According to r2SCAN, a Fe dopant on a Zn site in ordered ZnSe0.25S0.75 in P-43m, no. 215 (atomically ordered alloy) has an unpaired electron number in the q = +1 state of 5, an unpaired electron number in the q = 0 state of 4, an unpaired electron number in the q = -1 state of 3, a Fe site-projected magnetic moment inside the PAW augmentation sphere, defect charge +1 of 3.75 Bohr magnetons, a Fe site-projected magnetic moment inside the PAW augmentation sphere, defect charge 0 of 3.43 Bohr magnetons and a Fe site-projected magnetic moment inside the PAW augmentation sphere, defect charge -1 of 2.70 Bohr magnetons.

At the r2SCAN level, interstitial Ru in InAlP2 in P-4m2 (remark: the spin is unsure; a lower state may be missing) shows an unpaired electron number in the q = +2 state of 0.0, an unpaired electron number in the q = +1 state of 1, an unpaired electron number in the q = 0 state of 2, an unpaired electron number in the q = -1 state of 1, an unpaired electron number in the q = -2 state of 0.0 and a Ru site-projected magnetic moment inside the PAW augmentation sphere, defect charge +1 of 0.70 Bohr magnetons.

According to r2SCAN, a Li dopant on a Ga site in ordered Ga0.25Al0.75P in P-43m, no. 215 (atomically ordered alloy) (remark: the spin is unsure) has an unpaired electron number in the q = +4 state of 0.0, an unpaired electron number in the q = 0 state of 2, an unpaired electron number in the q = -1 state of 1 and an unpaired electron number in the q = -2 state of 0.0.

According to r2SCAN, a Rh dopant on a Hf site in ordered Hf0.5Zr0.5O2 in Cmmm, no. 65 (remark: the spin is unsure) has an unpaired electron number in the q = +2 state of 3, an unpaired electron number in the q = +1 state of 2, an unpaired electron number in the q = 0 state of 1, an unpaired electron number in the q = -1 state of 0.0, an unpaired electron number in the q = -2 state of 1 and an unpaired electron number in the q = -3 state of 2.

At the r2SCAN+rVV10 level, a Mn dopant on a Cd site in sphalerite-type cadmium telluride shows an unpaired electron number in the q = 0 state of 5 and a Mn site-projected magnetic moment inside the PAW augmentation sphere, defect charge 0 of 4.38 Bohr magnetons.

At the r2SCAN level, a Nb dopant on a Si site in hafnon (hafnium silicate) (remark: the spin is unsure) shows an unpaired electron number in the q = +1 state of 0.0, an unpaired electron number in the q = 0 state of 1, an unpaired electron number in the q = -1 state of 2, an unpaired electron number in the q = -4 state of 1, an unpaired electron number in the q = -5 state of 0.0 and a Nb site-projected magnetic moment inside the PAW augmentation sphere, defect charge 0 of 0.67 Bohr magnetons.

According to r2SCAN, a Mn dopant on a Zn site in zinc blende ZnS has an unpaired electron number in the q = 0 state of 5 and a Mn site-projected magnetic moment inside the PAW augmentation sphere, defect charge 0 of 4.35 Bohr magnetons.

At the r2SCAN level, the Ag interstitial in boron carbide in Cm, no. 8 (remark: the spin is unsure; a lower state may be missing) shows an unpaired electron number in the q = +1 state of 0.0 and an unpaired electron number in the q = -1 state of 0.0.

According to r2SCAN, a Ti dopant on an Al site in ordered AlSb0.125As0.875 in F-43m, no. 216 (ordered alloy, 16e site, CN = 4 (As), mean bond 2.48 Å) (remark: the spin is unsure) has an unpaired electron number in the q = +1 state of 0.0, an unpaired electron number in the q = 0 state of 1, an unpaired electron number in the q = -1 state of 2, a Ti site-projected magnetic moment inside the PAW augmentation sphere, defect charge 0 of 0.91 Bohr magnetons and a Ti site-projected magnetic moment inside the PAW augmentation sphere, defect charge -1 of 1.50 Bohr magnetons.

At the r2SCAN+rVV10 level, a Li dopant on a Mo site in 2H-molybdenum ditelluride in P63/mmc, no. 194 (remark: the spin is unsure) shows an unpaired electron number in the q = 0 state of 1, an unpaired electron number in the q = -3 state of 2, a Li site-projected magnetic moment inside the PAW augmentation sphere, defect charge 0 of 0.00 Bohr magnetons and a Li site-projected magnetic moment inside the PAW augmentation sphere, defect charge -3 of 0.00 Bohr magnetons.

At the r2SCAN+rVV10 level, an Ir dopant on a Ge site in ordered GeSe0.75S0.25 in P-1, no. 2 (chemically ordered alloy, 2i lattice site, coordination shell of 1 S and 2 Se with mean radius 2.53 Å) (remark: the spin is unsure) shows an unpaired electron number in the q = +1 state of 0.0, an unpaired electron number in the q = 0 state of 1, an unpaired electron number in the q = -1 state of 0.0, an unpaired electron number in the q = -2 state of 1, an unpaired electron number in the q = -3 state of 0.0 and an Ir site-projected magnetic moment inside the PAW augmentation sphere, defect charge 0 of 0.28 Bohr magnetons.

According to r2SCAN, a Re dopant on an In site in ordered In0.25Al0.75As in P-43m, no. 215 (atomically ordered alloy) (remark: the spin is unsure) has an unpaired electron number in the q = +2 state of 2, an unpaired electron number in the q = +1 state of 1, an unpaired electron number in the q = 0 state of 0.0, an unpaired electron number in the q = -1 state of 1, a Re site-projected magnetic moment inside the PAW augmentation sphere, defect charge +2 of 1.53 Bohr magnetons and a Re site-projected magnetic moment inside the PAW augmentation sphere, defect charge +1 of 0.79 Bohr magnetons.

According to r2SCAN+rVV10, Ag on As's site in As2Se3 in C2/m (on the 4i site with 6 Se neighbours at a mean 2.68 Å) (remark: the spin is unsure) has an unpaired electron number in the q = -1 state of 1, an unpaired electron number in the q = -2 state of 0.0, an unpaired electron number in the q = -4 state of 0.0 and an Ag site-projected magnetic moment inside the PAW augmentation sphere, defect charge -1 of 0.15 Bohr magnetons.

At the r2SCAN+rVV10 level, Re on Zn's site in MgZnSe2 in P-4m2 (an ordered alloy) (remark: the spin is unsure) shows an unpaired electron number in the q = +3 state of 2, an unpaired electron number in the q = +2 state of 1, an unpaired electron number in the q = +1 state of 0.0, an unpaired electron number in the q = 0 state of 1, an unpaired electron number in the q = -1 state of 4 and a Re site-projected magnetic moment inside the PAW augmentation sphere, defect charge +3 of 1.41 Bohr magnetons.

According to r2SCAN, an Au dopant on a Ti site in rhombohedral barium titanate (remark: the spin is unsure) has an unpaired electron number in the q = +1 state of 0.0, an unpaired electron number in the q = 0 state of 1, an unpaired electron number in the q = -2 state of 1, an unpaired electron number in the q = -3 state of 0.0, an Au site-projected magnetic moment inside the PAW augmentation sphere, defect charge 0 of 0.40 Bohr magnetons and an Au site-projected magnetic moment inside the PAW augmentation sphere, defect charge -2 of 0.52 Bohr magnetons.

At the r2SCAN level, Pd on Sc's site in ScAl7N8 in Cm (an ordered alloy) (remark: the spin is unsure) shows an unpaired electron number in the q = +3 state of 0.0, an unpaired electron number in the q = +2 state of 1, an unpaired electron number in the q = +1 state of 2, an unpaired electron number in the q = 0 state of 3, an unpaired electron number in the q = -1 state of 2 and an unpaired electron number in the q = -2 state of 1.